{"compound": "α-cristobalite SiO2(101) with 4.9 single silanols per nm²", "system": "C atom (in C4FeO4; bonded to O and Fe; one of 4 alike) of the adsorbed product of the step Fe(CO)5 → Fe(CO)4* + CO, coverage 0.61 per nm²", "method": "r²SCAN on r²SCAN+rVV10 geometries", "remark": "the product may have lower forms; less sure, as electrons probably drifted into a level that the hole pulls down", "Bader charge of C (with the core hole, counting its charge) [e]": 0.34, "adsorbate's gain of Bader electrons with the core hole (which overstates the charge transfer)": 0.11}
{"compound": "pre-abstraction complex for Ta(CH3O)5 + OH → Ta(CH3O)4(HCHO) + H2O (gas phase)", "system": "doublet spin state", "method": "ωB97X-D3(BJ)", "entropy at 298 K and 1 bar relative to the separated reactants [J/(mol K)]": -150.5, "Ta-O distance (additional bond between the two reactants) [Å]": 1.97, "Ta-O Mayer bond order (additional bond between the two reactants)": 1.04, "total Hirshfeld charge on the first reactant's atoms [e]": 0.21, "net spin population on the first reactant's atoms": 1.00}
{"compound": "amorphous In-Ga oxide (In:Ga = 2:1)", "system": "O atom (bonded to 4 In; 3.20 Å from the defect) at interstitial H (charge +1; as a hydroxyl; nearest metals Ga at 2.6 Å, In at 2.7 Å, In at 2.8 Å, In at 2.8 Å and Ga at 3.1 Å)", "method": "r2SCAN", "remark": "such values missed their lab check; a learned potential made the glass; the sign means little, as η is near 1", "quadrupole coupling C_Q of ¹⁷O [MHz]": 2.45, "field-gradient asymmetry η": 0.94}
{"compound": "gaseous MoO2", "system": "name: molybdenum dioxide", "method": "binary-encounter-Bethe (BEB) theory on G0W0 levels//ωB97X-D3(BJ)", "remark": "not checked against measurements", "electron-impact ionization rate coefficient (Maxwellian electrons, kT = 2 eV) [m³/s]": 3e-16, "electron-impact ionization rate coefficient (Maxwellian electrons, kT = 3 eV) [m³/s]": 2.2e-15, "electron-impact ionization rate coefficient (Maxwellian electrons, kT = 5 eV) [m³/s]": 1.3e-14, "electron-impact ionization rate coefficient (Maxwellian electrons, kT = 10 eV) [m³/s]": 6.1e-14}
{"compound": "As• defect bonded to one each of Al, Ga and In near the Al2O3/In0.5Ga0.5As(001) (As-terminated) interface", "system": "1.1 Å into the In0.5Ga0.5As from interface 1, the upper As-terminated (001) face of In0.5Ga0.5As against Al2O3, total charge 0, reaction: As-H + H′2 → As-H′ + HH′", "method": "HSE06 + transition-state theory with a kT/h prefactor", "remark": "one path at one site in one model; an end point may not be fully relaxed; more than one step, with one saddle converged; not checked against measurements", "log10 of the zero-point-corrected forward rate per second (at 125 °C)": 3.7, "log10 of the zero-point-corrected forward rate per second (at 400 °C)": 7.7, "log10 of the zero-point-corrected reverse rate per second (at 125 °C)": 3.7, "log10 of the zero-point-corrected reverse rate per second (at 400 °C)": 7.7}
{"compound": "hexagonal ZnO", "space_group": "#186", "system": "wurtzite phase, strained uniaxially along the (11-20) normal, zero transverse strain", "method": "r2SCAN", "strain energy (at 1.2% tensile strain) [meV/atom]": 1.2, "strain energy (at 3% tensile strain) [meV/atom]": 7.2, "strain energy (at 6% tensile strain) [meV/atom]": 27.3, "strain energy (at 9% tensile strain) [meV/atom]": 59.3, "strain energy (at 12% tensile strain) [meV/atom]": 101.4, "strain energy (at 15% tensile strain) [meV/atom]": 151.9}
{"compound": "wurtzite InN", "space_group": "#186", "system": "point defect Y_{In}, charge-neutral", "method": "PBEsol", "remark": "the host's gap nearly or wholly closes in this functional", "on-site force constant of Y (softest direction) [eV/Å²]": 14.5, "on-site force constant of Y (intermediate direction) [eV/Å²]": 16.5, "on-site force constant of Y (stiffest direction) [eV/Å²]": 16.5}
{"compound": "zinc-blende GeSi", "system": "point defect Co_{Ge}, modeled as ordered, uncharged defects at 1E20/cm³, 1 unpaired e⁻ each", "method": "PBEsol (partly with r²SCAN force constants) + T-matrix and Boltzmann transport", "remark": "the same calculation in r2SCAN missed its lab check; leaves out scattering by the defect's spin or reorientation; rough, as its electronic state depends on the k-points; the real, disordered material conducts heat much less well", "mean phonon-defect scattering rate (0.5 THz) [ns⁻¹]": 0.27, "mean phonon-defect scattering rate (1 THz) [ns⁻¹]": 7.8, "mean phonon-defect scattering rate (1.5 THz) [ns⁻¹]": 190, "mean phonon-defect scattering rate (2 THz) [ns⁻¹]": 96, "mean phonon-defect scattering rate (3 THz) [ns⁻¹]": 81, "mean phonon-defect scattering rate (4 THz) [ns⁻¹]": 73}